- In4GeSb2Se (I-42m): HSE calculated minimum direct energy gap 0.227 eV
- ordered Mg0.75Zn0.25O (Pmmm), uniaxial ε_[010] = -3%, ε⊥ = 0: DD-RSH-CAM calculated minimum direct energy gap 7.458 eV
- NaInSnF6 (P312): HISS calculated minimum direct energy gap 5.151 eV, directionally averaged hole effective mass (harmonic mean) 1.817 m0, G_VRH 7.37 GPa, Young's modulus (Voigt–Reuss–Hill average) 19.82 GPa, single-crystal elastic constant C11 39.16 GPa, single-crystal elastic constant C12 23.58 GPa
- AsSeCl (P2_1/m): LDA (VWN) calculated minimum direct energy gap 1.091 eV